PBEsol run on Pd2Te3 [R-3c, #167] finished: total magnetic moment per atom = 0.00 μ_B/atom
r2SCAN run on SiC [P6cc] finished: bulk modulus K = 174 GPa [lab value: SiC (cubic, F-43m): bulk modulus = 210 GPa (polycrystal, 293 K)]
r2SCAN run on Mg2OsTcO6 [R3, #146] finished: density = 6.82 g/cm^3, energy relative to competing phases = 80 meV per atom, cohesive energy = 5.43 eV/atom, electronic density of states at the Fermi level N(EF) = 0.25 per eV per atom
r2SCAN run on Rh2O3 [Ia-3, #206] finished: total magnetic moment per atom = 0.00 μ_B/atom
HSE06, of the electrons alone, at long wavelengths run on TiO2 [Pbcn, #60] finished: refractive index n = 2.445, birefringence = 0.114 [lab value: TiO2 (phase not stated): refractive index = 2.7 (in the visible); TiO2 (rutile, P42/mnm): size of the birefringence = 0.279 (single crystal, at 650 nm)]
r2SCAN run on WGe2 [Pnma, #62], spin polarization neglected finished: ΔEf = 0.07 eV/atom
r2SCAN+rVV10 run on AgSbTe2 [P-421m] finished: total magnetic moment per atom = 0.00 μ_B/atom
r2SCAN+DMFT at 600 K with a fixed double counting, paramagnetic, with an assumed rate for phonons run on FeSi [Pm-3m, #221], double counting: fixed, bands: r2scan, kelvin: 600 (remark: with mostly assumed scattering) finished: electrical resistivity at 600 K from dynamical mean-field theory = 69 μΩ·cm
r2SCAN, with independent particles run on DyTa4Hg5 [Cmmm, #65] finished: k (film, λ = 193 nm) = 2.19, n (film, λ = 193 nm) = 1.19, film thickness required to reach an optical density of 3 at 193 nm = 51 nm
r2SCAN run on Zn2Ga3N4 [Pbam, #55] finished: density = 6.10 g/cm^3, energy relative to competing phases = 78 meV per atom, cohesive energy = 3.77 eV/atom
r2SCAN's bands fitted to HSE06's (with spin-orbit coupling) run on Li6SnGeSb6Te14 [R3, #146], temperature: 600, bands: hse06, carriers: electrons, doping: 19 finished: HSE06 band gap of the underlying bands, including spin–orbit coupling = 0.79 eV
rev-vdW-DF2 run on SiSeS [Pmmn, #59] finished: mean atomic volume = 22.7 Å^3/atom
r2SCAN+rVV10 run on HgZn2 [Fd-3m, #227] finished: density = 10.85 g/cm^3, cohesive energy = 1.25 eV/atom, electronic density of states at the Fermi level N(EF) = 0.302 per eV per atom
OFR2 run on D019 Ni3Sn finished: total magnetic moment per atom = 0.00 μ_B/atom
r2SCAN run on Bi6IrO12 [R-3, #148], temperature: 300 (remark: without scattering by spins) finished: r2SCAN-BTE phonon thermal conductivity at 300 K, maximised over all directions = 2.38 W/m·K, isotope-pure κph at T = 300 K, averaged over directions (BTE, r2SCAN) = 1.93 W/m·K, κ_lat along the a axis at 300 K from the phonon Boltzmann equation in r2SCAN = 1.71 W/m·K, lattice contribution to the thermal conductivity along b at 300 K (Boltzmann transport, r2SCAN meta-GGA) = 1.71 W/m·K, lattice thermal conductivity along [001] at 300 K obtained by solving the BTE with r2SCAN force constants = 2.38 W/m·K
r2SCAN with the coupling to phonons run on V5MoGe2 [P-4m2, #115], spin-orbit: if heavy finished: Sommerfeld constant from r2SCAN with any spin-orbit coupling correction included = 48.47 mJ/(mol K²)
r2SCAN run on MgAs2 [I4_122, #98], (110) face finished: γ_surf = 0.62 J/m2
perturbation theory (r2SCAN) run on Zn4SiO6 [P3, #143], temperature: 300, bands: hse06, carriers: electrons, doping: 19 finished: clamped-ion permittivity ε∞ used for AMSET transport calculations = 3.3
r2SCAN run on RhIr3O8 [Cmmm], (310) surface finished: workfunction = 5.84 eV
G0W0 from r2SCAN run on alpha-Pt2Si finished: τe at 2 eV (G₀W₀) = 9.4 fs, electron inelastic mean free path λ at 2 eV in the G0W0 approximation = 11.3 nm, electron inelastic mean free path λ at 5 eV in the G0W0 approximation = 2.3 nm, G0W0 quasiparticle lifetime of holes 2 eV below the Fermi level = 14.3 fs, hole λ_inel (2 eV, G₀W₀) = 9.9 nm
r2SCAN run on CaRhAl4 [Pmma, #51] finished: mean atomic volume = 18.4 Å^3/atom
HSE06 run on MgCoO2 [P3m1, #156] finished: calculated E_gap = 3.21 eV
r2SCAN run on CdZnSiTe4 [I-4] finished: density = 5.20 g/cm^3, energy relative to competing phases = 17 meV per atom, cohesive energy = 2.68 eV/atom
r2SCAN run on Ag2PdO3 [R32] finished: mean atomic volume = 13.4 Å^3/atom